First-principles data

YBaCuCrO5 (P4mm) was studied in PBEsol, where its magnetization M equals 0.3 μB per atom.